Calculated properties

Within DFT-r2SCAN, CdMg5Te2SSe3 in #25 is found to have a calculated band gap of 0.4 eV.
Pb4SnS4Se in R-3m was studied in DFT-PBEsol, where its arithmetic mean of the Voigt and Reuss shear moduli equals 32.53 GPa, its Hill Young's modulus EH equals 82.31 GPa, its stiffness matrix element C11 equals 99.58 GPa, its stiffness matrix element C12 equals 30.08 GPa, its stiffness matrix element C13 equals 45.46 GPa and its stiffness matrix element C33 equals 84.17 GPa.
Within vdW-DF, MoHfS2Te2 in #156 is found to have a calculated band gap of 0.0 eV.
Within DFT-HSE06, VCo2Zn in P4/mmm (+4.5% shear strain between [110] and [001]) is found to have a lowest zone-center optical phonon frequency (negative if imaginary) of 172.8 cm^-1.
Within DFT-HSE06, CuAg2In in I4/mmm is found to have a lowest zone-center optical phonon frequency (negative if imaginary) of 80.29 cm^-1.
PtSe6Br2 in #2 was studied in optB88-vdW, where its conduction-band effective mass equals 0.82 m0.
ZrLi2Na2O4 in #12 was studied in DFT-PBEsol, where its bulk modulus K equals 71 GPa.
Within DFT-r2SCAN, Cd3BeSe2Te2 in #25 is found to have a lowest zone-center optical phonon frequency (negative if imaginary) of 29.76 cm^-1.